DFT results

Formula  Symmetry  System  Method  Mean outward relaxation of the nearest neighbours around the defect [Å]  Largest atomic shift in the host crystal [Å]
triclinic Cu4MnSi2S7  P1  neutral sulfur-site vacancy (VS) (site 4 of 4), 28-atom supercell  r²SCAN  -0.444  0.987
trigonal CdHgZn4S6  P3m1  neutral zinc-site vacancy (VZn) (site 3 of 4), 36-atom supercell  r²SCAN  -0.013  0.246
rhombohedral Mn2InTaO6  R3  neutral tantalum-on-manganese antisite (TaMn) (6-fold site), 40-atom supercell  r²SCAN  -0.081  0.201
tetragonal CrMn2Si  P4/mmm  neutral manganese-on-chromium antisite (MnCr), 32-atom supercell  PBEsol  0.008  0.033
triclinic In4Ga2PAs5  P1  neutral indium-site vacancy (VIn) (site 1 of 4), 36-atom supercell  r²SCAN  -0.324  0.365
TiMo3C2N2  P-6m2  neutral Mo vacancy (next to 6 N), 32-atom cell  r²SCAN  0.085  0.184
rhombohedral Ti2TaMo2  R-3m  neutral molybdenum-on-tantalum antisite (MoTa), 35-atom supercell  r²SCAN  -0.015  0.036
rhombohedral MgAg3Ga3  R-3  neutral magnesium-site vacancy (VMg), 28-atom supercell  r²SCAN  -0.134  0.165
monoclinic Ge3BiGaTe6  Cm  neutral germanium-site vacancy (VGe) (site 2 of 3), 33-atom supercell  r2SCAN+rVV10  -0.017  0.238
rhombohedral Rb2ScInCl6  R-3  neutral rubidium-site vacancy (VRb), 30-atom supercell  HSE06  0.277  0.481
tetragonal TiCo2Al5  I4/mmm  neutral cobalt-on-aluminum antisite (CoAl) (12-fold site), 32-atom supercell  PBEsol  -0.044  0.063
MgCd2Te3  P21  neutral Te vacancy (site 3 of 3), 24-atom cell  r²SCAN  -0.170  1.005
orthorhombic Pb6SnS7  Immm  neutral lead-site vacancy (VPb) (site 3 of 3), 28-atom supercell  r²SCAN  0.100  0.333
hexagonal HfZrCS  P63mc  neutral hafnium-site vacancy (VHf), 32-atom supercell  r²SCAN  0.128  0.128
rhombohedral ordered Hg0.5Zn0.5S  R3m  neutral mercury-on-zinc antisite (HgZn), 28-atom supercell  HSE06  0.169  0.172
Cd6S5Te  Cm  neutral Cd vacancy (site 1 of 6), 36-atom cell  r²SCAN  -0.058  0.202
CePdSb2  P4/nmm  neutral Pd-on-Sb antisite (8-fold site), 32-atom cell  r²SCAN  -0.104  0.234
rhombohedral As10Te3  R-3m  neutral arsenic-on-tellurium antisite (AsTe) (3-fold site), 52-atom supercell  r2SCAN+D3(BJ)  -0.304  0.427
MgZn5S5Se  R3m  neutral S vacancy (site 4 of 5), 36-atom cell  HSE06  -0.283  0.439
tetragonal Fr2PtH4  I4/mmm  neutral francium-site vacancy (VFr), 28-atom supercell  r²SCAN  0.126  0.315
In5Ga2Sn4  C2/m  neutral In vacancy (9-fold site), 33-atom cell  r²SCAN  -0.305  1.488
TaZnAl2  P4/mmm  neutral Ta-on-Al antisite, 32-atom cell  r²SCAN  0.005  0.060
hexagonal Ag3Zn3Al  P63/m  neutral aluminum-on-zinc antisite (AlZn), 28-atom supercell  r²SCAN  0.010  0.029
trigonal V3WAl2C2  P3m1  neutral tungsten-site vacancy (v_W), 32-atom supercell  r²SCAN  -0.067  0.076